DFT results

According to r2SCAN+rVV10, TlNpBr6 (C2/m) has a hole eff. mass (b direction) of 2.1 m₀ and a hole effective mass along [100] of 11 m₀.
According to r2SCAN+U, beta-RbMnCl₃·2H₂O has a hole mass along an axis tilted 12° from [1−1−1] of 21 m₀ and a hole mass along an axis tilted 13° from [110] of 37 m₀.